First-principles data

monoclinic gallia, C substitutional on O, -2 charge state, 4-fold coordinated O site, Cs symmetry / DFT-r2SCAN / mean distance from C to 2 Ga neighbours (for the defect's C) 1.892 Å / net spin moment 0 μB